| Crystal | Space group | Theory | Result | experiment |
|---|---|---|---|---|
| rhodium oxide Rh2O3 | #61 | r2SCAN | theoretical density 8.13 g cm⁻³; energy relative to competing phases -33 meV/atom; cohesive energy 4.77 eV/atom | density 8.19 g/cm³ (III, orthorhombic, X-ray density, metastable at room temperature, X-ray diffraction) |
| zinc aluminum phosphide ZnAl2P4 | #14 | r2SCAN | theoretical density 2.86 g cm⁻³; cohesive energy 3.69 eV/atom | - |
| rammelsbergite (NiAs2) | - | PBEsol | theoretical density 7.24 g cm⁻³; density of states at the Fermi level 0.43 per eV per atom | density 7.1 g/cm³ (rammelsbergite, specific gravity) |
| intermetallic YIrGa | #62 | r2SCAN | theoretical density 10.25 g cm⁻³; energy relative to competing phases -26 meV/atom; cohesive energy 5.64 eV/atom; density of states at the Fermi level 0.54 per eV per atom | - |
| indium tantalum telluride In3TaTe4 | #217 | rev-vdW-DF2 | theoretical density 6.20 g cm⁻³; energy relative to competing phases 126 meV/atom | - |
| anti-CdI2-type Ti2O | #164 | r2SCAN+rVV10 | theoretical density 5.14 g cm⁻³; cohesive energy 6.25 eV/atom; density of states at the Fermi level 0.31 per eV per atom | density 5 g/cm³ (hexagonal, X-ray density) |
| LiSbS2 | #15 | r2SCAN | theoretical density 3.71 g cm⁻³; cohesive energy 3.28 eV/atom | - |
| potassium gold sulfide K4Au6S5 | #190 | PBEsol | theoretical density 6.39 g cm⁻³ | - |
| Ge3Si2O9 | #5 | r2SCAN+rVV10 | theoretical density 3.43 g cm⁻³; cohesive energy 5.59 eV/atom | - |
| titanium nickel nitride Ti3NiN | #140 | r2SCAN+rVV10 | theoretical density 5.58 g cm⁻³; energy relative to competing phases 65 meV/atom; cohesive energy 5.92 eV/atom; density of states at the Fermi level 0.83 per eV per atom | - |
| YTeCl | #59 | r2SCAN | theoretical density 4.05 g cm⁻³; energy relative to competing phases 28 meV/atom; cohesive energy 4.65 eV/atom | - |
| intermetallic BaZnSn3 | #107 | r2SCAN | theoretical density 6.47 g cm⁻³; energy relative to competing phases 43 meV/atom; cohesive energy 3.06 eV/atom; density of states at the Fermi level 0.35 per eV per atom | - |
| SnBrF | #129 | r2SCAN+rVV10 | theoretical density 5.66 g cm⁻³; energy relative to competing phases 37 meV/atom; cohesive energy 3.56 eV/atom | - |
| lithium zinc antimonide Li2ZnSb | #216 | r2SCAN+rVV10 | theoretical density 4.51 g cm⁻³; energy relative to competing phases 295 meV/atom; cohesive energy 2.16 eV/atom; density of states at the Fermi level 0.69 per eV per atom | density 4.93 g/cm³ (CuHg2Ti type, Zn/Li disordered on two sites, X-ray diffraction) |
| intermetallic Pd2ZrGa | #225 | r2SCAN | theoretical density 9.39 g cm⁻³; energy relative to competing phases 50 meV/atom; density of states at the Fermi level 0.65 per eV per atom | - |
| beryllium chromium oxide BeCrO4 | #82 | r2SCAN | theoretical density 2.33 g cm⁻³; cohesive energy 5.22 eV/atom | - |